Calculated properties

Q: What does r2SCAN give for ScY4Se5 [I4/mmm, #139]?
A: The elastic constant (C11) is 126 GPa, the elastic constant (C12) is 87.4 GPa, the elastic constant (C13) is 40.0 GPa, the elastic constant (C33) is 173 GPa, the elastic constant (C44) is 19.4 GPa and the elastic constant (C66) is 90.1 GPa.

Q: What does r²SCAN+rVV10 give for C30H24MnN4O8 [P-1]?
A: The elastic constant (C24) is 3.7 GPa, the elastic constant (C25) is -1.9 GPa, the elastic constant (C26) is -3.4 GPa, the elastic constant (C34) is 9.9 GPa, the elastic constant (C35) is -2.2 GPa and the elastic constant (C36) is -13.6 GPa.

Task: estimate the r²SCAN+rVV10 result for C22H16CoN14S2 [P-1, #2].
Answer: elastic constant (C24) -3.6 GPa, elastic constant (C25) -3.5 GPa, elastic constant (C26) 3.8 GPa, elastic constant (C34) -0.4 GPa, elastic constant (C35) -9.4 GPa and elastic constant (C36) -1.1 GPa

Task: estimate the r2SCAN result for GaVTaC [P63mc, #186].
Answer: elastic constant (C11) 343 GPa, elastic constant (C12) 104 GPa, elastic constant (C13) 138 GPa, elastic constant (C33) 314 GPa and elastic constant (C44) 150 GPa

Q: What does r2SCAN give for Ba2CuSn3 [Fmmm]?
A: The elastic constant (C11) is 97.0 GPa, the elastic constant (C12) is 16.5 GPa, the elastic constant (C13) is 32.0 GPa, the elastic constant (C22) is 63.1 GPa, the elastic constant (C23) is 14.9 GPa and the elastic constant (C33) is 101 GPa.

Q: What does r²SCAN+U give for MoScCa2O6 [P21/c, #14]?
A: The elastic constant (C46) is -0.3 GPa.

Q: What does r2SCAN give for RhPSe [Pmn21, #31]?
A: The elastic constant (C44) is 108 GPa, the elastic constant (C55) is 63.6 GPa and the elastic constant (C66) is 113 GPa.

Q: What does r2SCAN give for AlCuNi3La [P2/m, #10]?
A: The elastic constant (C44) is 56.6 GPa, the elastic constant (C55) is 46.5 GPa, the elastic constant (C66) is 53.1 GPa, the elastic constant (C15) is -10.0 GPa, the elastic constant (C25) is 7.0 GPa and the elastic constant (C35) is 5.5 GPa.

Q: What does r2SCAN give for ZnCuBaGe2 [I-4m2, #119]?
A: The elastic constant (C11) is 120 GPa, the elastic constant (C12) is 35.9 GPa, the elastic constant (C13) is 46.7 GPa, the elastic constant (C33) is 97.0 GPa, the elastic constant (C44) is 53.6 GPa and the elastic constant (C66) is 38.0 GPa.

Task: estimate the r2SCAN result for ZnPt4SrSb [R-3, #148].
Answer: elastic constant (C15) -0.4 GPa

Q: What does r2SCAN give for LaAgAl6 [P4/mmm]?
A: The elastic constant (C11) is 113 GPa, the elastic constant (C12) is 46.3 GPa, the elastic constant (C13) is 63.1 GPa, the elastic constant (C33) is 140 GPa, the elastic constant (C44) is 48.2 GPa and the elastic constant (C66) is 35.5 GPa.

Task: estimate the r²SCAN+U result for Mn6OF11 [C2, #5].
Answer: elastic constant (C11) 156 GPa, elastic constant (C12) 57.1 GPa, elastic constant (C13) 98.8 GPa, elastic constant (C22) 202 GPa, elastic constant (C23) 59.7 GPa and elastic constant (C33) 156 GPa

Task: estimate the r2SCAN result for Ti3Hf3Ge2Si [P-62m, #189].
Answer: elastic constant (C11) 273 GPa, elastic constant (C12) 74.4 GPa, elastic constant (C13) 108 GPa, elastic constant (C33) 197 GPa and elastic constant (C44) 113 GPa

Q: What does r²SCAN+rVV10 give for C10H8CuN2O6V2 [P-1, #2]?
A: The elastic constant (C44) is 9.2 GPa, the elastic constant (C55) is 24.8 GPa, the elastic constant (C66) is 12.2 GPa, the elastic constant (C14) is 1.8 GPa, the elastic constant (C15) is 7.8 GPa and the elastic constant (C16) is 8.2 GPa.

Task: estimate the r2SCAN result for AuRhSc2 [P4/mmm, #123].
Answer: elastic constant (C11) 163 GPa, elastic constant (C12) 116 GPa, elastic constant (C13) 113 GPa, elastic constant (C33) 166 GPa, elastic constant (C44) 47.9 GPa and elastic constant (C66) 47.1 GPa

Task: estimate the r2SCAN result for Ba3YMg4 [P4/mmm].
Answer: elastic constant (C11) 29.3 GPa, elastic constant (C12) 16.6 GPa, elastic constant (C13) 16.4 GPa, elastic constant (C33) 31.5 GPa, elastic constant (C44) 20.6 GPa and elastic constant (C66) 25.6 GPa

Q: What does r2SCAN give for MoTiSi [Pnma, #62]?
A: The elastic constant (C11) is 321 GPa, the elastic constant (C12) is 155 GPa, the elastic constant (C13) is 107 GPa, the elastic constant (C22) is 270 GPa, the elastic constant (C23) is 125 GPa and the elastic constant (C33) is 400 GPa.

Task: estimate the r2SCAN result for InPd2Hf2 [P4/mbm, #127].
Answer: elastic constant (C11) 211 GPa, elastic constant (C12) 122 GPa, elastic constant (C13) 112 GPa, elastic constant (C33) 210 GPa, elastic constant (C44) 68.6 GPa and elastic constant (C66) 63.4 GPa

Q: What does r2SCAN give for GdCoSi3 [I4mm]?
A: The elastic constant (C11) is 225 GPa, the elastic constant (C12) is 70.7 GPa, the elastic constant (C13) is 81.5 GPa, the elastic constant (C33) is 251 GPa, the elastic constant (C44) is 82.0 GPa and the elastic constant (C66) is 75.2 GPa.

Q: What does r2SCAN give for NbZr2Se4 [C2/m, #12]?
A: The elastic constant (C46) is 16.1 GPa.

Q: What does r2SCAN give for RhCa2SbO6 [P21/c, #14]?
A: The elastic constant (C44) is 86.6 GPa, the elastic constant (C55) is 64.5 GPa, the elastic constant (C66) is 104 GPa, the elastic constant (C15) is -4.7 GPa, the elastic constant (C25) is -8.1 GPa and the elastic constant (C35) is 24.3 GPa.

Task: estimate the r2SCAN result for Ca2Pd2Ga3 [C2/m].
Answer: elastic constant (C44) 60.9 GPa, elastic constant (C55) 35.8 GPa, elastic constant (C66) 23.9 GPa, elastic constant (C15) -1.6 GPa, elastic constant (C25) -1.8 GPa and elastic constant (C35) 30.1 GPa

Q: What does r2SCAN give for MgNb2Co3Bi3 [Cc]?
A: The elastic constant (C11) is 215 GPa, the elastic constant (C12) is 80.5 GPa, the elastic constant (C13) is 89.1 GPa, the elastic constant (C22) is 212 GPa, the elastic constant (C23) is 92.5 GPa and the elastic constant (C33) is 204 GPa.

Q: What does r2SCAN give for Ga2CuPd4La [R-3m, #166]?
A: The elastic constant (C11) is 180 GPa, the elastic constant (C12) is 119 GPa, the elastic constant (C13) is 76.9 GPa, the elastic constant (C33) is 156 GPa, the elastic constant (C44) is 20.2 GPa and the elastic constant (C14) is -14.1 GPa.